Crystal, Case, Method, Remark, Core-level Hf 4f7/2 binding-energy shift (relative to Hf bonded to 4 O in gaseous Hf(OMe)4) [eV], Initial-state part of the Hf 4f7/2 shift (relative to Hf bonded to 4 O in gaseous Hf(OMe)4) [eV], Final-state (screening) part of the Hf 4f7/2 shift (relative to Hf bonded to 4 O in gaseous Hf(OMe)4) [eV]
hydroxyl-covered monoclinic HfO2(-111) with OH densities of 2.3 nm⁻² (terminal) and 2.3 nm⁻² (bridging), "Hf atom (in C2H7HfO3; bonded to 3 O, and to 2 O of the surface) of the adsorbed product of the step O-Hf(OMe)3* + H2O → O-Hf(OH)(OMe)2* + MeOH (earlier: Hf(OMe)4 monomer binds at O-H and loses OMe as MeOH), coverage 0.76 per nm²", r2SCAN ΔSCF on r2SCAN+rVV10 geometries, not checked against measurements; the product may have lower forms; less sure for a transition metal in a compound, -0.05, 1.05, -1.10